F/a-HfO2 at 6.7 F atoms nm⁻², O atom (bonded to H and C, and to Hf of the surface; donating an H bond to F) of intact adsorbed iPrOH, coverage 0.84 per nm² / r²SCAN ΔSCF on r²SCAN+rVV10 geometries (remark: not checked against measurements; one small patch, and a learned potential made the glass; the surface is metastable, as it has a lower form; a bond of the surface opens) / ΔE_B(O 1s) relative to O bonded to H and C in the free 2-propanol molecule: 0.55 eV / initial-state part of the O 1s shift (relative to O bonded to H and C in gaseous iPrOH): 2.20 eV / final-state (screening) part of the O 1s shift (relative to O bonded to H and C in gaseous iPrOH): -1.65 eV